Calculated properties

We ran r2SCAN ΔSCF on r2SCAN+rVV10 geometries on a surface Si atom (bonded to 3 Si, and to Ge of the adsorbate; 0.3 Å below the adsorbate-free surface's top heavy atom) beside reacted GeH4 (split into GeH3 (on Si) and H (on Si)) on bare (100)-oriented silicon surface with asymmetric dimers in a primitive (2×2) pattern (areal coverage of 0.85 per square nanometer) (remark: its lab check passed, but had no case like this; other products may be lower) and found that its Si 2p3/2 binding energy (referenced to the vacuum level of the adsorbate-free surface, calibrated to one measured line) is 104.50 eV, its Si 2p3/2 core-level shift with respect to the substrate line is 0.26 eV, its initial-state component of the Si 2p3/2 binding energy shift with respect to the substrate line is 0.19 eV and its final-state relaxation term in BE(Si 2p3/2) − BE(substrate Si 2p3/2) is 0.07 eV.
We ran HSE06 ΔSCF on r2SCAN+rVV10 geometries on a surface Si atom (bonded to 3 N, and to Cl of the adsorbate; 0.3 Å below the adsorbate-free surface's top heavy atom) beside reacted SiH2Cl2 (split into ClH2Si (on N and Si) and Cl (on Si)) on pristine (0001) facet of β-phase Si$_{3}$N$_{4}$ (areal coverage of 0.67 per square nanometer) (remark: its lab check passed, but had no case like this; the surface is metastable, as it has a lower form; other products may be lower) and found that its Si 2p3/2 binding energy (referenced to the vacuum level of the adsorbate-free surface, calibrated to one measured line) is 107.39 eV and its Si 2p3/2 core-level shift with respect to the substrate line is 0.58 eV.
When a Si atom (bonded to 3 H, and to 2 Ni of the surface; one of 2 alike) of intact adsorbed Si2H6 on bare NiAl (110) substrate (areal coverage of 1.08 per square nanometer) is calculated with PBEsol ΔSCF on r2SCAN+rVV10 geometries (remark: its lab check passed, but had no case like this; partly dissociated, with a bond stretched by over 18%), the Si 2p3/2 core-level binding energy relative to E$_{F}$ (calibrated against one experimental peak) is 99.93 eV.
We ran PBEsol ΔSCF on r2SCAN+rVV10 geometries on a Si atom (bonded to 2 N and 2 C) of intact adsorbed SiMe2(NMe2)2 on monoclinic ZrO$_{2}$($\bar{1}$11) hydroxylated to 4.5 bridged OH groups/nm² (areal coverage of 0.75 per square nanometer) (remark: its lab check passed, but had no case like this; a bond of the surface opens) and found that its Si 2p3/2 binding energy (referenced to the vacuum level of the adsorbate-free surface, calibrated to one measured line) is 106.20 eV.
We ran PBEsol ΔSCF on r2SCAN+rVV10 geometries on a Si atom (bonded to 4 Cl) of gaseous silicon tetrachloride (SiCl4) (isolated, in vacuum) and found that its vacuum-referenced Si 2p3/2 core-level binding energy calibrated against one experimental peak is 109.99 eV and its Si 2p3/2 CLS relative to Si coordinated to 4 H in an isolated SiH$_{4}$ molecule is 2.89 eV.
We ran PBEsol ΔSCF on r2SCAN+rVV10 geometries on a Si atom (in C3H9Si; bonded to 3 C, and to O of the surface) of reacted SiMe3Cl (split into C3H9Si (on O) and Cl (on Hf)) on ($\bar{1}$11)-oriented monoclinic HfO$_{2}$ after surface hydroxylation (2.3 × 10¹⁴ terminal and 2.3 × 10¹⁴ bridging OH groups/cm²) (areal coverage of 0.76 per square nanometer) (remark: its lab check passed, but had no case like this; other products may be lower) and found that its Si 2p3/2 binding energy (referenced to the vacuum level of the adsorbate-free surface, calibrated to one measured line) is 106.20 eV.
We ran r2SCAN ΔSCF on r2SCAN+rVV10 geometries on a surface Si atom (bonded to 3 Co and 3 Si, and to O and C of the adsorbate; 0.2 Å below the adsorbate-free surface's top heavy atom) beside reacted Co2(CO)8 (split into 2 × C4CoO4 (on Co and Si)) on adsorbate-free (111) surface of CoSi$_{2}$ with Si/Co/Si as its top three atomic layers (areal coverage of 0.91 per square nanometer) (remark: its lab check passed, but had no case like this; other products may be lower) and found that its Si 2p3/2 core-level binding energy relative to E$_{F}$ (calibrated against one experimental peak) is 100.14 eV, its Si 2p3/2 core-level shift with respect to the substrate line is 0.75 eV, its initial-state component of the Si 2p3/2 binding energy shift with respect to the substrate line is 0.60 eV and its final-state relaxation term in BE(Si 2p3/2) − BE(substrate Si 2p3/2) is 0.15 eV.
We ran HSE06 ΔSCF on r2SCAN+rVV10 geometries on a surface Si atom (bonded to 3 O, and to Si of the adsorbate; 1.7 Å below the adsorbate-free surface's top heavy atom) beside reacted SiH2 (turned into H3OSi (with OH from the slab, on Si)) on hydroxylated α-cristobalite SiO$_{2}$(101) (single silanols, 4.9 OH/nm²) (areal coverage of 0.61 per square nanometer) (remark: its lab check passed, but had no case like this; other products may be lower) and found that its Si 2p3/2 binding energy (referenced to the vacuum level of the adsorbate-free surface, calibrated to one measured line) is 107.86 eV and its Si 2p3/2 core-level shift with respect to the substrate line is -0.83 eV.
When a Si atom (in SiH; bonded to H, and to 3 Rh of the surface) of reacted SiH3 (split into SiH (on Rh) and 2 × H (on Rh)) on clean Rh(111) (areal coverage of 1.01 per square nanometer) is calculated with RPBE ΔSCF on r2SCAN+rVV10 geometries (remark: its lab check passed, but had no case like this; other products may be lower), the Si 2p3/2 core-level binding energy relative to E$_{F}$ (calibrated against one experimental peak) is 99.13 eV.
When a surface Si atom (bonded to 3 Ge, and to Si of the adsorbate; 0.1 Å above the adsorbate-free surface's top heavy atom) beside the adsorbed product of the step Si-H* + SiMe3(NMe2) → Si-SiMe3* + HNMe2 on Si$_{0.5}$Ge$_{0.5}$(100)-(2×1) with the dangling bond of every dimer atom saturated by one H (areal coverage of 0.82 per square nanometer) is calculated with r2SCAN ΔSCF on r2SCAN+rVV10 geometries (remark: its lab check passed, but had no case like this; one random arrangement of the alloy; the product may have lower forms), the Si 2p3/2 binding energy (referenced to the vacuum level of the adsorbate-free surface, calibrated to one measured line) is 103.82 eV, the Si 2p3/2 core-level shift with respect to the substrate line is -0.13 eV, the initial-state component of the Si 2p3/2 binding energy shift with respect to the substrate line is -0.20 eV and the final-state relaxation term in BE(Si 2p3/2) − BE(substrate Si 2p3/2) is 0.07 eV.
When a Si atom (in Cl5Si2; bonded to 2 Cl and Si, and to 3 O of the surface) of the adsorbed product of the step O-H* + Si2Cl6 → O-Si(SiCl3)Cl2* + HCl (SiCl3 = trichlorosilyl) on hydroxylated α-Al$_{2}$O$_{3}$(0001) (15.3 bridging OH/nm²) (areal coverage of 0.73 per square nanometer) is calculated with PBEsol ΔSCF on r2SCAN+rVV10 geometries (remark: its lab check passed, but had no case like this; the product may have lower forms), the Si 2p3/2 binding energy (referenced to the vacuum level of the adsorbate-free surface, calibrated to one measured line) is 106.16 eV.
We ran r2SCAN ΔSCF on r2SCAN+rVV10 geometries on a Si atom (in C2H6ClSi; bonded to 2 C and Cl, and to Ir of the surface) of reacted SiMe2Cl2 (split into C2H6ClSi (on Ir) and Cl (on Ir)) on clean Ir(111) (areal coverage of 0.98 per square nanometer) (remark: its lab check passed, but had no case like this; other products may be lower) and found that its Si 2p3/2 core-level binding energy relative to E$_{F}$ (calibrated against one experimental peak) is 99.98 eV.
When a surface Si atom (bonded to 4 Ni and Si, and to O of the adsorbate; 0.1 Å above the adsorbate-free surface's top heavy atom) beside intact adsorbed acetic acid on clean (010)-oriented NiSi surface (Pnma convention, b shorter than a and c) (areal coverage of 0.89 per square nanometer) is calculated with r2SCAN ΔSCF on r2SCAN+rVV10 geometries (remark: its lab check passed, but had no case like this; the thin slab distorts; the surface is metastable, as it has a lower form; at best metastable, as a reacted form is lower), the Si 2p3/2 core-level binding energy relative to E$_{F}$ (calibrated against one experimental peak) is 99.88 eV, the Si 2p3/2 core-level shift with respect to the substrate line is 0.31 eV, the initial-state component of the Si 2p3/2 binding energy shift with respect to the substrate line is 0.09 eV and the final-state relaxation term in BE(Si 2p3/2) − BE(substrate Si 2p3/2) is 0.22 eV.
When a Si atom (bonded to 3 H and N, and to 3 Mo of the surface) of intact adsorbed SiH3(NiPr2) on clean Mo(110) (areal coverage of 0.89 per square nanometer) is calculated with r2SCAN ΔSCF on r2SCAN+rVV10 geometries (remark: its lab check passed, but had no case like this; at best metastable, as a reacted form is lower), the Si 2p3/2 core-level binding energy relative to E$_{F}$ (calibrated against one experimental peak) is 100.38 eV.
We ran r2SCAN ΔSCF on r2SCAN+rVV10 geometries on a Si atom (bonded to H and 3 C) of intact adsorbed SiHMe3 on clean amorphous InGaZnO$_{4}$ surface (areal coverage of 0.86 per square nanometer) (remark: its lab check passed, but had no case like this; one small patch, and a learned potential made the glass; at best metastable, as a reacted form is lower) and found that its Si 2p3/2 binding energy (referenced to the vacuum level of the adsorbate-free surface, calibrated to one measured line) is 106.62 eV.
We ran PBEsol ΔSCF on r2SCAN+rVV10 geometries on a Si atom (in CH3Cl2Si; bonded to C and 2 Cl, and to Cu of the surface) of reacted SiMeCl3 (split into CH3Cl2Si (on Cu) and Cl (on Cu)) on clean Cu(111) (areal coverage of 1.14 per square nanometer) (remark: its lab check passed, but had no case like this; other products may be lower) and found that its Si 2p3/2 core-level binding energy relative to E$_{F}$ (calibrated against one experimental peak) is 100.88 eV.